Simulation summary

When O-site C (CO) in MgO (magnesium oxide) (charge 0, spin 1, about D3d symmetry, nucleus: Mg with 5 O at 2.04 to 2.14 Å and 1 C at 2.18 Å, 2.18 Å from the atom with the most spin, mean of 6 alike) is calculated with DFT-HSE06 (remark: the isotropic part lacks core polarization), the ²⁵Mg HFC principal component A_ii (smallest in magnitude) is -3.02 MHz, the ²⁵Mg HFC principal component A_ii (middle in magnitude) is -3.13 MHz and the largest-magnitude ²⁵Mg A-tensor eigenvalue is -6.12 MHz.